Computed values

one-shot HSE06 on r2SCAN+rVV10 orbitals and geometries predicts that a free-standing HfO2 slab (parent phase: polar orthorhombic Pca21, orientation: (011), cation layers: 8) ([001] polar axis, 1×2 in-plane cell, 1 OH⁻ per 74 Å² cell bound to the positive side, each balanced by one H⁺ bound to the negative side) (remark: not checked against measurements; sensitive to the arrangement of H; the k-mesh can miss a band edge) has an Eea relative to the bulk conduction-band edge (positively polarised face) of 1.13 eV.

r2SCAN+rVV10 gives an isolated slab with 8 metal-atom layers built from bulk P42/nmc Hf0.5Zr0.5O2 in the (112) orientation (Miller indices referred to a 3.6 × 3.6 × 5.2 Å cell, alternating Hf and Zr planes, 2 H2O adsorbed per 37 Å² cell on each surface) (remark: not checked against measurements; it may have no barrier to the lower form; sensitive to the arrangement of H; only metastable; the k-mesh can miss a band edge) a depth of the bulk conduction band minimum below the higher of the two surface vacuum levels of 2.13 eV and a χ (bulk CBM, lower-E_vac side) of 1.68 eV.